Calculated properties

compound; symmetry; functional; remark; result
TiP₃O₉; Cc; r2SCAN+U; -; "gap slope with pressure 10.7 meV/GPa; calculated gap slope with log volume -0.53 eV; calculated least direct gap slope with log volume -0.43 eV; log moment slope with log volume 0.05; hydrostatic bulk modulus 49.9 GPa"
SbTe; Imm2; HSE; -; calculated band gap with spin-orbit coupling 0.00 eV
AgHgPS₄; Pc; r²SCAN; -; band centre from the valence band top (filled shells, S 3p) -2.82 eV
NpH2Br8; C2/m; r2SCAN+rVV10; -; volume 29.9 Å³/atom
MoO₃; Pc; r2SCAN+rVV10; elastically unstable; elastic constant (C46) 8.9 GPa
La3Al2Ge2; Immm; r²SCAN; -; volume 26.2 Å³/atom
TiTa₂Nb₂; C2/m; r²SCAN; -; "interband ε2 (0.5 eV) 128; interband ε2 (0.75 eV) 70; interband ε2 (1 eV) 36; interband ε2 (1.25 eV) 22; interband ε2 (1.5 eV) 15; interband ε2 (2 eV) 11"
RhSbF₆; Fm3̄m; r²SCAN; -; mean electron mass 0.73 m_e